DFT results

| Formula | System | Functional | Remark | Result |
|---|---|---|---|---|
| wurtzite AlN with Sr on 25% of the cation sites and Hf on 25% of the cation sites | stress-free, one quasi-random Al24Sr12Hf12N48 cell, lowest unconstrained path found for polarization reversal in 48 formula units | HSE06 on r²SCAN+rVV10 geometries | not checked against measurements; the path passes a structure below both polar states | switching barrier 13.7 meV per formula unit |
| HfO2 (polar orthorhombic Pca2₁) doped with La on 12.5% of the cation sublattice and charge-balanced by vacancies on 3.12% of O sites | +2% biaxially strained (001) film, disorder represented by a single Hf28La4O62 SQS, concerted polarization flip via Pbcm as the oxygens pass between cations from one side of their plane to the other | GGA-PBEsol | not checked against measurements; the polar phase is strongly distorted; includes an atom's hop to another site | switching barrier 172.4 meV per formula unit; energy of the reversed state relative to the start, with the dopants left in place 43.9 meV per formula unit; spontaneous polarization (half the charge switched along c) 78.0 μC/cm² |